| Crystal | Symmetry | System | Theory | Remark | Result |
|---|---|---|---|---|---|
| Co1 Fe7 Ni6 | P4/mmm | ε_[001] = +1.2%, uniaxial | PBEsol | - | density of states within about 0.4 eV of the Fermi energy 0.965 states/eV per atom; DOS spin polarization near EF -18.40 %; maximum atom-resolved spin moment 2.491 μ_B; strain energy 0.751 meV/atom; uniaxial stress (tension positive) 2.174 GPa |
| S3 Se1 Sn1 Zr1 | P3m1 | (0001) in-plane biaxial strain of -0.75% | r2SCAN+D3(BJ) | - | mean atomic volume 23.4 A^3/atom |
| Cd4 O8 Si1 Sn1 | F-43m | - | HSE06@PBE | - | calculated Eg^dir 1.917 eV |
| molybdenum (Mo) | - | - | LDA (VWN)+SOC | - | density of states within about 0.2 eV of the Fermi energy 0.627 states/eV per atom; average electron speed at the Fermi level 7.966 10⁵ m/s |
| cubic potassium tin triiodide | - | - | r²SCAN | - | ρ_calc 3.723 g/cm^3; average nearest-neighbor distance 3.366 angstrom; a-axis length 6.216 angstrom; mean bond length between the K site and its 12 nearest neighbours 4.395 angstrom |
| ordered Hf0.5Zr0.5Se2 | Pc | (010) in-plane biaxial strain of +1% | PBE | - | calculated bandgap 0.78 eV |
| Ge4 Mn1 Se2 Te3 | I4mm | ε_[001] = +1%, uniaxial | PBE | - | average lateral strain -0.071 % |
| W2Ag | Fmmm | - | LAK | doubtful: it includes the strain energy of another functional's geometry | heat of formation 0.59 eV atom⁻¹ |